Calculated properties

- α-germanium(1 1 1) surface, 10.0 Å film, hydrogen-capped: r²SCAN (remark: doubtful: it includes the strain energy of another functional's geometry) E_surf with the bulk solid and H2 molecules as reference states 0.281 J m-2
- 2H-SiC (P63mc), (11-20) surface, 9.2 Å film, hydrogen-capped: r²SCAN E_surf with the bulk solid and H2 molecules as reference states 0.015 J m-2
- Si (Ia-3), (110) surface, 11.8 Å film, hydrogen-capped: LDA (remark: doubtful: it includes the strain energy of another functional's geometry) E_surf with the bulk solid and H2 molecules as reference states -0.070 J m-2
- SiGe(0001) surface (R-3m, no. 166), 6.5 Å film, hydrogen-capped: r²SCAN (remark: doubtful: it includes the strain energy of another functional's geometry) E_surf with the bulk solid and H2 molecules as reference states 0.279 J m-2